First-principles data

| Formula | Symmetry | System | Functional | Remark | Result |
|---|---|---|---|---|---|
| molybdenum disulfide (MoS<sub>2</sub>) | P6<sub>3</sub>/mmc, no. 194 | 2H polytype, in tension along [10-10], other stresses relaxed | r2SCAN+rVV10 | on a coarse k-mesh that may miss the band edges | electronic gap at the ideal-strength point (r2SCAN+rVV10) 0.37 eV |
| cadmium telluride (CdTe) | F-43m, no. 216 | mode I cleavage on (100), cut between atomic planes 1.64 Å apart, with Te outermost on one side and Cd on the other | r²SCAN | on a k-mesh that may miss the band edges | calculated band gap at a rigid opening of 1.05 Å 0.00 eV; calculated band gap at a rigid opening of 1.4 Å 0.00 eV; calculated band gap at a rigid opening of 1.9 Å 0.00 eV; calculated band gap at a rigid opening of 2.6 Å 0.00 eV; calculated band gap at a rigid opening of 3.6 Å 0.00 eV |
| cadmium sulfide (CdS) | P6<sub>3</sub>mc, no. 186 | wurtzite structure, in tension along [10-10], other stresses relaxed | r²SCAN | on a coarse k-mesh that may miss the band edges | E<sub>g</sub> at the highest stress reached with r2SCAN 0.93 eV |
| silicon carbide (SiC) | P6<sub>3</sub>mc, no. 186 | wurtzite structure, in tension along [0001], other stresses relaxed | HSE06 on r2SCAN geometries | on a coarse k-mesh that may miss the band edges | E<sub>g</sub> at the highest stress reached with r2SCAN 3.18 eV |
| lithium tantalate (LiTaO<sub>3</sub>) | R3c, no. 161 | brittle cleavage on a (01-12) plane containing an interstitial hydrogen layer, LiNbO3-type structure, 7.12 H per nm² or 2 per primitive cell of the plane, neutral cell, cut between atomic planes 1.03 Å apart, with Li outermost on one side and O on the other | r²SCAN | on a k-mesh that may miss the band edges | calculated band gap at a rigid opening of 0.25 Å 2.48 eV; calculated band gap at a rigid opening of 0.45 Å 2.35 eV; calculated band gap at a rigid opening of 0.65 Å 2.23 eV; calculated band gap at a rigid opening of 0.9 Å 2.12 eV; calculated band gap at a rigid opening of 1.4 Å 1.97 eV; calculated band gap at a rigid opening of 2.2 Å 1.90 eV |
| zirconium disulfide (ZrS<sub>2</sub>) | P-3m1, no. 164 | 1T polytype, in shear on (0001) along [-1100], other stresses relaxed | r2SCAN+rVV10 | the indices depend on the axes' setting, which may be turned 180° about c from the usual one; on a k-mesh that may miss the band edges | calculated band-gap energy under 14% shear deformation 1.18 eV; calculated band-gap energy under 17.5% shear deformation 1.18 eV |
| GeTe | R3m | polar rhombohedral structure, in shear on (10-11) along [-12-10], other stresses relaxed | r²SCAN | on a k-mesh that may miss the band edges | calculated band-gap energy under 0% shear deformation 0.59 eV; calculated band-gap energy under 1.4% shear deformation 0.45 eV; calculated band-gap energy under 2.4% shear deformation 0.35 eV; calculated band-gap energy under 3% shear deformation 0.30 eV; calculated band-gap energy under 3.5% shear deformation 0.25 eV; calculated band-gap energy under 4.4% shear deformation 0.18 eV |
| gallium antimonide (GaSb) | F-43m, no. 216 | in shear on (111) along [11-2], other stresses relaxed | HSE06 on r2SCAN geometries | on a coarse k-mesh that may miss the band edges | E<sub>g</sub> at the highest stress reached with r2SCAN 0.00 eV |
| CuI | F-43m | in shear on (111) along [-1-12], other stresses relaxed | r²SCAN | on a k-mesh that may miss the band edges | calculated band-gap energy under 17.5% shear deformation 1.52 eV; calculated band-gap energy under 21% shear deformation 1.50 eV; calculated band-gap energy under 24.5% shear deformation 1.46 eV; calculated band-gap energy under 28% shear deformation 1.40 eV; calculated band-gap energy under 29.8% shear deformation 1.33 eV; calculated band-gap energy under 31.5% shear deformation 1.28 eV |
| germanium (Ge) | Fd-3m, no. 227 | (100) cleavage through a layer of substitutional Si on Ge sites, 1.55 Si per nm² or 1 per 4 primitive cells of the plane, neutral cell, cut between atomic planes 1.42 Å apart, with Si in the crystal before cleaving | r²SCAN | on a k-mesh that may miss the band edges | calculated electronic gap (incl. any defect levels) 0.37 eV |
| GaN | P63mc | ordered alloy with Sc on 1 of 4 Ga sites, wurtzite structure, neutral Ga3ScN4 cell of symmetry P3m1, Sc fills whole (0001) planes, in shear on (10-10) along [-12-10], other stresses relaxed | HSE06 on r2SCAN geometries | a metastable form, as the cell has a lower one with no load; on a coarse k-mesh that may miss the band edges | E<sub>g</sub> at the highest stress reached in r2SCAN (highest filled to lowest empty state, 0 if the impurity supplies carriers) 2.57 eV |
| titanium dioxide (TiO<sub>2</sub>) | I4<sub>1</sub>/amd, no. 141 | mode I cleavage on (110), anatase structure, cut between atomic planes 1.34 Å apart, with Ti and O outermost on both sides | r²SCAN | on a k-mesh that may miss the band edges | calculated band gap at a rigid opening of 1.05 Å 1.95 eV; calculated band gap at a rigid opening of 1.4 Å 1.89 eV; calculated band gap at a rigid opening of 1.9 Å 1.84 eV; calculated band gap at a rigid opening of 2.6 Å 1.81 eV; calculated band gap at a rigid opening of 3.6 Å 1.79 eV |
| CeO2 | Fm-3m | fluorite-type structure, in shear on (001) along [100], other stresses relaxed | r²SCAN | on a k-mesh that may miss the band edges; past the first instability in r2SCAN | calculated band-gap energy under 28% shear deformation 2.06 eV; calculated band-gap energy under 31.5% shear deformation 2.04 eV; calculated band-gap energy under 35% shear deformation 2.04 eV; calculated band-gap energy under 38.5% shear deformation 2.05 eV; calculated band-gap energy under 42% shear deformation 2.04 eV; calculated band-gap energy under 45.5% shear deformation 2.03 eV |
| CaO | Fm-3m | in tension along [100], other stresses relaxed | HSE06 on r2SCAN geometries | past the first instability in r2SCAN; on a coarse k-mesh that may miss the band edges | E<sub>g</sub> at the highest stress reached with r2SCAN 4.74 eV |
| germanium nitride (Ge<sub>3</sub>N<sub>4</sub>) | P6<sub>3</sub>/m, no. 176 | β-Si3N4-type structure, in shear on (01-10) along [0001], other stresses relaxed | r²SCAN | on a k-mesh that may miss the band edges | calculated band-gap energy under 17.5% shear deformation 2.30 eV; calculated band-gap energy under 21% shear deformation 2.17 eV; calculated band-gap energy under 22.8% shear deformation 2.10 eV |